Simulation summary

compound; case; method; remark; isotropic part of the ¹¹⁵In hyperfine tensor [MHz]; principal hyperfine parameter A_ii of ¹¹⁵In (smallest in magnitude) [MHz]; second-strongest principal hyperfine coupling to the indium-115 nucleus [MHz]; ¹¹⁵In HFCC (largest-magnitude principal component) [MHz]
low-density amorphous InGaZnO4 (5.53 g/cm³); "In atom (neighbours O at 2.09, 2.10, 2.17, 2.21, 2.32 and 2.40 Å; nearest metal Zn at 3.06 Å; 7.09 Å from the defect) at an O vacancy holding one H (charge 0; as H on metal; the missing O was bonded to 1 In, 2 Ga and 1 Zn; nearest metals Ga at 1.8 Å, In at 2.5 Å, Ga at 2.6 Å, Zn at 2.6 Å and Zn at 3.3 Å)"; HSE06 on r²SCAN geometries; "not checked against measurements; a learned potential made the glass; it may ionize in a larger cell; this method's Ga and In couplings were 30 to 70% too small in two measured radicals; the isotropic part lacks core polarization; this form is never the stable one in HSE06"; 43.5; 43.0; 43.2; 44.3